Simulation summary

clean TiN(100), reaction MoF6 → MoF5* + F* at a full inhibitor layer of bis(dimethylamino)dimethylsilane (bound by SiMe2(NMe2)2 → SiC4H12N* + C2H6N*; 1.1 per nm²), less one molecule per cell,, in-plane cell area 1.78 nm² by r2SCAN+rVV10 (remark: not checked against measurements; a higher saddle may lie on the way) => transition-state energy (relative to the separated reactants) -4.92 eV, activation barrier (from the adsorbed state) 0.93 eV, shift of the transition-state energy by the inhibitor (inhibited less uninhibited surface, each at its best site) -0.36 eV
amorphous SiO2 with 4.1 OH per nm², reaction [C2H3O2]* + Hf(OtBu)4 → OtBu* + [C2H3O2]Hf(OtBu)3 (Hf(OtBu)4 = tetrakis(tert-butoxo)hafnium) at a full inhibitor layer of acetic acid (bound by AcOH + OH* → C2H3O2* + H2O; 3.4 per nm²), 1.45 nm² cell by HSE06-D3(BJ)//r2SCAN+rVV10 (remark: not checked against measurements; an unconfirmed saddle; one patch of a glass that a learned potential made; the slab has a lower form) => transition-state energy (relative to the separated reactants) 0.14 eV, activation barrier (from the adsorbed state) 1.32 eV
bare Cu(111), reaction [C4H10N]* + HfCl4 → Cl* + [C4H10N]HfCl3 at a full inhibitor layer of butylamine (bound by BuNH2 → C4H10N* + ½ H2; 6.1 per nm²), less one molecule per cell,, 1.48 nm² cell by r2SCAN+rVV10 (remark: not checked against measurements; the top may be a constrained point on the way into the layer) => transition-state energy (relative to the separated reactants) 0.08 eV
bare W(110), reaction Mo(NtBu)2(NMe2)2 → Mo(NtBu)2(NMe2)* + NMe2* (Mo(NtBu)2(NMe2)2 = bis(tert-butylimido)bis(dimethylamido)molybdenum) at a full inhibitor layer of acetic acid (bound by AcOH → C2H3O2* + ½ H2; 7.4 per nm²), 1.48 nm² cell by r2SCAN+rVV10 (remark: not checked against measurements; from a constrained structure, not a true saddle; the inhibitors move aside, over an unknown barrier) => transition-state energy (relative to the separated reactants) 6.60 eV, activation barrier (from the adsorbed state) 7.29 eV, shift of the transition-state energy by the inhibitor (inhibited less uninhibited surface, each at its best site) 12.04 eV
organosilicate glass (SiCOH) with CH3/Si = 1 (Si22C22O33H66 model), reaction Si-CH3 + NH3 → Si-NH2 + CH4 of one molecule with one Si-CH3 bond, search over bonds of this kind, lowest result by PBE0-D3(BJ) on r2SCAN+rVV10 geometries (remark: barely checked against measurements; the glass is a bond-switching model; probably about 0.2 eV too low, to judge by coupled cluster on molecules; the molecule may have easier ways to react) => transition-state energy (relative to the free gas and the empty glass) 1.73 eV
non-crystalline Al2O3 with 7.2 surface OH groups per square nanometer, reaction Mo(CO)6 → Mo(CO)5* + CO at a full inhibitor layer of methanethiol (bound by MeSH + OH* → CH3S* + H2O; 4.5 per nm²), less one molecule per cell,, in-plane cell area 1.11 nm² by rev-vdW-DF2//r2SCAN+rVV10 (remark: not checked against measurements; from a constrained structure, not a true saddle; one patch of a glass that a learned potential made; the slab has a lower form) => transition-state energy (relative to the separated reactants) 1.91 eV, activation barrier (from the adsorbed state) 2.46 eV
Ru (0001), bare, reaction HfCp(NMe2)3 → C11H22HfN3* + H* (by C-H scission; HfCp(NMe2)3 = (cyclopentadienyl)tris(dimethylamido)hafnium) at a full inhibitor layer of acetylacetone (enol) (bound by Hacac → C5H7O2* + ½ H2; 2.5 per nm²), in-plane cell area 1.57 nm² by optB88-vdW//r2SCAN+rVV10 (remark: not checked against measurements; the inhibitors move aside, over an unknown barrier) => transition-state energy (relative to the separated reactants) 0.18 eV, activation barrier (from the adsorbed state) 1.39 eV, shift of the transition-state energy by the inhibitor (inhibited less uninhibited surface, each at its best site) 2.35 eV, reaction energy (from the separated reactants to the adsorbed products) -0.11 eV
non-crystalline HfO2 with 6.7 surface OH groups per square nanometer, reaction Hf(NEtMe)4 → HfC12H32N4(H)* (in which the surface's O-H bond parts, with what it took from the surface in brackets; Hf(NEtMe)4 = tetrakis(ethylmethylamido)hafnium) at a full inhibitor layer of (dimethylamino)trimethylsilane (bound by SiMe3(NMe2) + H* → SiC3H9* + C2H7N; 2.5 per nm²), in-plane cell area 1.19 nm² by optB88-vdW//r2SCAN+rVV10 (remark: not checked against measurements; an unconfirmed saddle; one patch of a glass that a learned potential made) => transition-state energy (relative to the separated reactants) -0.64 eV, activation barrier (from the adsorbed state) 0.67 eV, shift of the transition-state energy by the inhibitor (inhibited less uninhibited surface, each at its best site) 1.10 eV
vitreous MgSiO3, reaction Si-O + H2O → Si-OH + H-O of one molecule with one Si-O bond, search over bonds of this kind, lowest result by PBE0-D3(BJ) on r2SCAN+rVV10 geometries (remark: barely checked against measurements; a learned potential made the glass; probably about 0.2 eV too low, to judge by coupled cluster on molecules; the search is unsure in glasses with a metal; the attacked bond doesn't fully break) => transition-state energy (relative to the free gas and the empty glass) -0.01 eV
amorphous WO3 with 4.1 OH/nm² (model of the native oxide on W), reaction [C2H3O2]* + Ru(EtCp)2 → EtCp* + [C2H3O2]Ru(EtCp) (Ru(EtCp)2 = bis(ethylcyclopentadienyl)ruthenium) at a full inhibitor layer of acetic acid (bound by AcOH + OH* → C2H3O2* + H2O; 3.4 per nm²), in-plane cell area 1.46 nm² by r2SCAN+rVV10 (remark: not checked against measurements; from a constrained structure, not a true saddle; one patch of a glass that a learned potential made) => transition-state energy (relative to the separated reactants) 2.11 eV, activation barrier (from the adsorbed state) 3.01 eV
amorphous SiN:H containing 20 at.% hydrogen (modeled as Si44N62H26), reaction Si-H + NH3 → Si-NH2 + H2 of one molecule with one Si-H bond, search over bonds of this kind, lowest result by PBE0-D3(BJ) on r2SCAN+rVV10 geometries (remark: barely checked against measurements; the glass is a bond-switching model; probably about 0.2 eV too low, to judge by coupled cluster on molecules) => transition-state energy (relative to the free gas and the empty glass) 0.77 eV
OSG network (SiCOH) of composition Si32C16O48H32 whose bridging units are 25% CH2, reaction Si-C + HF → Si-F + H-C of one molecule with one Si-C bond, averaged over 3 representative bonds by rev-vdW-DF2 on r2SCAN+rVV10 geometries (remark: barely checked against measurements; the glass is a bond-switching model; probably about 0.2 eV too low, to judge by coupled cluster on molecules) => transition-state energy (relative to the free gas and the empty glass) 1.53 eV, activation barrier (from the molecule's lowest state beside the bond) 2.00 eV